Simulation summary

Formula  Case  Theory  Remark  Result
free-standing HfO2 slab (parent phase: monoclinic P21/c, orientation: (011), cation layers: 8)  with 3 HCl taken up on each face per 37 Å² cell  r2SCAN+rVV10  not checked against measurements; some molecules are loosely bound and turn easily; sensitive to the arrangement of H  magnitude of the vacuum potential step across the slab 0.00 eV; ΔIP vs. bare film (bulk VBM reference, mean of both surfaces) 2.41 eV
free-standing ZrO2 slab (parent phase: monoclinic P21/c, orientation: (011), cation layers: 8)  with 1 H2O taken up on each face per 38 Å² cell  r2SCAN on r2SCAN+rVV10 geometries  not checked against measurements; sensitive to the arrangement of H  magnitude of the vacuum potential step across the slab 0.00 eV
free-standing Hf0.5Zr0.5O2 slab (parent phase: monoclinic P21/c, orientation: (110), cation layers: 8)  Hf and Zr in alternate planes, with 5 H2O taken up on each face per 38 Å² cell  LDA on r2SCAN+rVV10 geometries  not checked against measurements; some molecules are loosely bound and turn easily; sensitive to the arrangement of H  magnitude of the vacuum potential step across the slab 0.22 eV